DFT results

trigonal yttrium copper thallium phosphide (YCu₂TlP₂) (space group P3̄m1, #164) was studied in BEEF-vdW, where its formation enthalpy equals -0.6 eV atom⁻¹.

Within r2SCAN+rVV10, trigonal thallium magnesium sulfide (Tl₂MgS₂) (space group P3̄m1, #164) is found to have a formation enthalpy of -0.9 eV atom⁻¹.

Within DFT-r2SCAN, trigonal magnesium rhodium telluride (MgRh₃Te₆) (space group P3̄1c, #163) is found to have a formation enthalpy of -0.5 eV atom⁻¹.

Within DFT-r2SCAN, cubic intermetallic PaAuHg₂ (space group Fm3̄m, #225) is found to have a formation enthalpy of -0.1 eV atom⁻¹.

Within r2SCAN+rVV10, orthorhombic sodium yttrium bromide (Na₃YBr₆) (space group Fddd, #70) is found to have a formation enthalpy of -1.9 eV atom⁻¹.

Within DFT-r2SCAN, monoclinic intermetallic Co₂Ni₃Zn₄ (space group P2/m, #10) is found to have a formation enthalpy of -0.1 eV atom⁻¹.

Within DFT-PBE, cubic thorium sulfide (Th₈S₇) (space group Fm3̄m, #225) is found to have a formation enthalpy of -1.7 eV atom⁻¹.

monoclinic Ce₄H(NH₂)₃N₄ (space group Cm, #8) was studied in DFT-PBEsol, where its formation enthalpy equals -0.9 eV atom⁻¹.